First-principles data

| Compound | System | Theory | Remark | Result |
|---|---|---|---|---|
| a 3-atom Sn cluster on bare TiN(100) | lowest form found, unreacted with the surface | DFT (PBEsol) | the same calculation in r2SCAN+rVV10 missed its lab check | per-atom dissociation energy of the supported cluster into isolated adatoms 0.26 eV; E_detach (one atom to an isolated adatom) 0.20 eV |
| adsorbed Re cluster of size n = 4 on W(110) | lowest-energy isomer identified, without surface reaction | DFT (PBEsol) | the same calculation in r2SCAN+rVV10 missed its lab check | per-atom dissociation energy of the supported cluster into isolated adatoms 0.25 eV; E_detach (one atom to an isolated adatom) 0.62 eV; excess energy per atom relative to the bulk metal 0.92 eV; E_bind per atom, free-atom reference (positive = stable) 7.87 eV; ΔE of fission into supported clusters of size 2 and 2 1.07 eV |
| Ti cluster of 3 atoms on θ-TaN(0001) with the next N layer fully replaced by NH | most stable structure found, including reactions with the surface | r2SCAN+rVV10 | this method missed its lab check; it reacts with the surface, and a lower structure may well be missing; the program warned about an electronic state; the slab's magnetism may be an artefact; an idealized termination | per-atom dissociation energy of the supported cluster into isolated adatoms 0.25 eV; excess energy per atom relative to the bulk metal -1.94 eV; E_bind per atom, free-atom reference (positive = stable) 6.81 eV |
| Pd_4 on clean AlN(10-10) | lowest-energy isomer identified, without surface reaction | DFT (PBEsol) | the same calculation in r2SCAN+rVV10 missed its lab check | per-atom dissociation energy of the supported cluster into isolated adatoms 0.40 eV; E_detach (one atom to an isolated adatom) 0.68 eV; excess energy per atom relative to the bulk metal 0.98 eV; E_bind per atom, free-atom reference (positive = stable) 3.46 eV; ΔE of fission into supported clusters of size 2 and 2 0.77 eV |
| a 2-atom Cu cluster on monolayer MoTe2 | lowest form found, unreacted with the surface | DFT (PBEsol) | the same calculation in r2SCAN+rVV10 missed its lab check | per-atom dissociation energy of the supported cluster into isolated adatoms 0.35 eV; E_detach (one atom to an isolated adatom) 0.70 eV; excess energy per atom relative to the bulk metal 1.98 eV; E_bind per atom, free-atom reference (positive = stable) 2.10 eV |
| cobalt cluster (n = 3) on a monolayer MoSe2 support | lowest-energy isomer identified, without surface reaction | rev-vdW-DF2 | the same calculation in r2SCAN+rVV10 missed its lab check; rests on an intact structure that is metastable against reacting with the surface | per-atom dissociation energy of the supported cluster into isolated adatoms 0.45 eV; excess energy per atom relative to the bulk metal 2.39 eV; E_bind per atom, free-atom reference (positive = stable) 2.78 eV |
| Mo_5/SiO2(101) (α-cristobalite, 4.9 Si-H nm⁻²) | lowest-energy isomer identified, without surface reaction | r2SCAN+rVV10 | this method missed its lab check; rests on an intact structure that is metastable against reacting with the surface | per-atom dissociation energy of the supported cluster into isolated adatoms 2.43 eV; E_detach (one atom to an isolated adatom) 3.66 eV; excess energy per atom relative to the bulk metal 3.32 eV; E_bind per atom, free-atom reference (positive = stable) 2.67 eV; ΔE of fission into supported clusters of size 3 and 2 5.28 eV |
| Rh(111)-supported Rh3 cluster | lowest-energy isomer identified, without surface reaction | DFT (PBEsol) | the same calculation in r2SCAN+rVV10 missed its lab check | per-atom dissociation energy of the supported cluster into isolated adatoms 0.56 eV; E_detach (one atom to an isolated adatom) 0.99 eV; excess energy per atom relative to the bulk metal 1.16 eV; E_bind per atom, free-atom reference (positive = stable) 5.51 eV |